First-principles data

crystal & symmetry & case & theory & remark & result \\
\hline
O6 Sb2 W1 & #2 & substitutional carbon on the oxygen site, site 2i at 0.02 0.74 0.94 & HSE06 & - & transition level above valence band (+4/+3) 1.83 eV; transition level below conduction band (+4/+3) 0.61 eV \\
Be2 S3 Zn1 & #43 & zinc on the sulfur site, site 16b at 0.02 0.08 0.62 & HSE06 & - & transition level above valence band (+2/+1) 2.06 eV; transition level below conduction band (+2/+1) 2.04 eV; transition level above valence band (+1/0) 2.48 eV; transition level below conduction band (+1/0) 1.62 eV; transition level above valence band (0/-1) 3.26 eV; transition level below conduction band (0/-1) 0.84 eV \\
C1 Ca4 N4 & #62 & copper interstitial & HSE06 & - & transition level above valence band (+1/-1) 2.22 eV; transition level below conduction band (+1/-1) 0.57 eV; transition level above valence band (-1/-3) 2.63 eV; transition level below conduction band (-1/-3) 0.16 eV \\
rhombohedral BiAlO3 & R3c & O vacancy & DD-RSH-CAM & further charges may be stable & transition level above valence band (+2/0) 3.26 eV; transition level below conduction band (+2/0) 1.43 eV; transition level above valence band (0/-2) 4.24 eV; transition level below conduction band (0/-2) 0.45 eV \\
Ba1 N10 Si7 & #7 & interstitial silicon & r²SCAN with HSE06 band edges & further charges may be stable & transition level above valence band (-2/-4) 4.32 eV; transition level below conduction band (-2/-4) 0.95 eV \\
ordered Ba$_{1.5}$Sr$_{1.5}$SbN & #194 & substitutional potassium on the barium site & HSE06 & - & transition level above valence band (0/-1) 0.00 eV; transition level below conduction band (0/-1) 1.34 eV \\
ordered Hf$_{0.25}$Ti$_{0.75}$O$_2$ & #2 & titanium on the hafnium site & HSE06 & - & transition level above valence band (+2/0) 0.91 eV; transition level below conduction band (+2/0) 3.15 eV \\
Sr6CaZr(BO3)6 & R-3 & Zr vacancy & HSE06 & - & transition level above valence band (-3/-4) 1.89 eV; transition level below conduction band (-3/-4) 4.19 eV \\
As1 O5 Sb1 & #19 & substitutional silicon on the arsenic site & r²SCAN with HSE06 band edges & further charges may be stable & transition level above valence band (0/-1) 1.53 eV; transition level below conduction band (0/-1) 2.44 eV \\
Ag1 P1 S1 & #62 & phosphorus vacancy & r²SCAN with HSE06 band edges & - & transition level above valence band (+1/0) 0.48 eV; transition level below conduction band (+1/0) 0.40 eV; transition level above valence band (0/-1) 0.72 eV; transition level below conduction band (0/-1) 0.17 eV \\
diamond cubic Si & Fd-3m & Al on Si's site next to interstitial C & r²SCAN & Al_Si–C_i can rearrange into a lower defect & transition level above valence band (0/-1) 0.58 eV \\
ordered W$_{0.5}$Mo$_{0.5}$SeS & #187 & selenium vacancy & DD-RSH-CAM & - & transition level above valence band (0/-1) 1.22 eV; transition level below conduction band (0/-1) 0.09 eV \\